First-principles data

compound  space group  system  method  result  experiment
W4S5Se3  Cm  +3% biaxial strain in the (100) plane  PBE+D3(BJ)  lattice constant a 25.17 Å; lattice constant b 3.296 Å; lattice constant c 5.706 Å; density 8.156 g/cm³; mean distance to the nearest neighbour 2.459 Å; shortest distance from W to its first shell of neighbours 2.425 Å  -
rhombohedral HZO  #166  at 6 gigapascals  r²SCAN  lattice constant a 3.554 Å; lattice constant c 17.41 Å; density 8.726 g/cm³; mean distance to the nearest neighbour 2.168 Å  -
monoclinic Ti2NbCo4Al5  #6  -  PBEsol  lattice constant a 5.383 Å; lattice constant b 3.676 Å; lattice constant c 8.542 Å; density 5.781 g/cm³; mean distance to the nearest neighbour 2.535 Å; β of the conventional cell 108.1 °  -
orthorhombic SiGe  #51  -  PBE  lattice constant a 3.963 Å; lattice constant b 3.973 Å; lattice constant c 5.609 Å; density 3.787 g/cm³; mean distance to the nearest neighbour 2.410 Å  -
orthorhombic ZrTaSiPb  #47  at 12 gigapascals  PBE  lattice constant a 3.774 Å; lattice constant b 4.794 Å; lattice constant c 8.150 Å; density 11.43 g/cm³; mean distance to the nearest neighbour 2.764 Å; mean distance from the Pb site to its 12 nearest neighbours 2.991 Å  -
In2GaPAs2  Immm  at 1 GPa  PBEsol  lattice constant a 3.839 Å; lattice constant b 5.501 Å; lattice constant c 11.58 Å; density 6.522 g/cm³; mean distance to the nearest neighbour 2.659 Å; shortest distance from In to its first shell of neighbours 2.681 Å  -
1T-PtSe2  P-3m1  at 1.5 GPa  PBE+D3(BJ)  lattice constant a 3.762 Å; lattice constant c 4.726 Å; density 10.12 g/cm³; mean distance to the nearest neighbour 2.520 Å; shortest distance from Pt to its first shell of neighbours 2.520 Å; longest distance from Pt to its first shell of neighbours 2.520 Å  PtSe2 (Cd(OH)2 type, P-3m1) at ambient pressure: a = 3.728, c = 5.081 Å (293 K, X-ray powder diffraction); PtSe2 (P-3m1) at ambient pressure: density 9.53 g/cm³
Sc2Al3B3N8  Pm  at 8 GPa  r²SCAN  lattice constant a 5.398 Å; lattice constant b 2.959 Å; lattice constant c 9.183 Å; density 3.571 g/cm³; mean distance to the nearest neighbour 1.704 Å; shortest distance from Sc to its first shell of neighbours 1.985 Å  -
rhombohedral TiWN2  #166  at 16 gigapascals  PBEsol  lattice constant a 2.938 Å; lattice constant c 14.82 Å; density 11.68 g/cm³; mean distance to the nearest neighbour 2.080 Å; shortest distance from Ti to its first shell of neighbours 2.062 Å; longest distance from Ti to its first shell of neighbours 2.062 Å  -
CuAlTe2  P3m1  -  PBEsol  lattice constant a 4.234 Å; lattice constant c 6.960 Å; density 5.314 g/cm³; mean distance to the nearest neighbour 2.550 Å; shortest distance from Al to its first shell of neighbours 2.550 Å; longest distance from Al to its first shell of neighbours 2.721 Å  CuAlTe2 (chalcopyrite, I-42d): density 5.5 g/cm³
trigonal Ru3SiGe4  #156  ε_biax = -0.75% in the (0001) plane  r²SCAN  lattice constant a 3.869 Å; lattice constant c 10.82 Å; density 7.364 g/cm³; mean distance to the nearest neighbour 2.420 Å; shortest distance from Si to its first shell of neighbours 2.387 Å; longest distance from Si to its first shell of neighbours 2.578 Å  -
tetragonal HfNi2Si2  #139  ε_biax = -0.8% in the (001) plane  PBE  lattice constant a 3.722 Å; lattice constant c 9.771 Å; density 8.636 g/cm³; mean distance to the nearest neighbour 2.386 Å; shortest distance from Si to its first shell of neighbours 2.265 Å; longest distance from Si to its first shell of neighbours 2.305 Å  -
orthorhombic Na6Cl5Br  #65  ε_biax = -1.5% in the (010) plane  PBE  lattice constant a 5.665 Å; lattice constant b 17.35 Å; lattice constant c 5.661 Å; density 2.358 g/cm³; mean distance to the nearest neighbour 2.823 Å; shortest distance from Na to its first shell of neighbours 2.806 Å  -
orthorhombic Ru2Cl3Br3  #38  -  rev-vdW-DF2  lattice constant a 5.719 Å; lattice constant b 10.80 Å; lattice constant c 6.249 Å; density 4.718 g/cm³; mean distance to the nearest neighbour 2.416 Å; shortest distance from Ru to its first shell of neighbours 2.373 Å  -
YTaO4  P-4m2  at 8 GPa  PBE  lattice constant a 3.547 Å; lattice constant c 5.314 Å; density 8.293 g/cm³; mean distance to the nearest neighbour 2.095 Å; shortest distance from Ta to its first shell of neighbours 2.021 Å; longest distance from Ta to its first shell of neighbours 2.021 Å  YTaO4 (phase not stated) at ambient pressure: density 7.5 g/cm³ (Nb-activated phosphor)
monoclinic MgCd3ZnTe5  #8  -  PBEsol  lattice constant a 14.99 Å; lattice constant b 4.521 Å; lattice constant c 11.09 Å; density 5.397 g/cm³; mean distance to the nearest neighbour 2.733 Å; β of the conventional cell 119.4 °  -